compound & system & functional & result \\
\hline
[Zr(C$_{4}$H$_{3}$O$_{6}$)(OH)$_{2}$(H$_{2}$O)$_{2}$]- (solvent: water) & distorted pentagonal bipyramidal, singlet, ligand bound by 1 alcohol O, 1 alcohol OH and 1 carboxyl O, protonated at coordinated alcohol O; ligand, in any protonation state: L-tartrate & ωB97M-V/SMD//B3LYP-D4 with no outer waters & Wiberg index of the Zr–O_alc bond to the ligand 0.69; Wiberg bond order between zirconium and the coordinated carboxyl oxygen 0.38; WBI(Zr–OH), ligand alcohol 0.22; lowest Wiberg index between zirconium and a hydroxo ligand 0.81; maximum Zr–OH Wiberg bond index 0.82; Zr–O$_{w}$ Wiberg bond index (min) 0.33 \\
[Zr(C$_{6}$H$_{5}$O$_{7}$)(H$_{2}$O)$_{5}$]+ in aqueous media & square antiprismatic, singlet, ligand bound by 1 alcohol O and 2 carboxyl O, protonated at carboxyl O; ligand, in any protonation state: citrate & ωB97M-V/SMD//B3LYP-D4 with no outer waters & Wiberg index of the Zr–O_alc bond to the ligand 0.81; lowest zirconium–carboxyl oxygen Wiberg bond order 0.51; highest Zr–O(carboxyl) Wiberg bond order 0.52; Zr–O$_{w}$ Wiberg bond index (min) 0.30; largest Wiberg index between zirconium and any aqua ligand 0.35 \\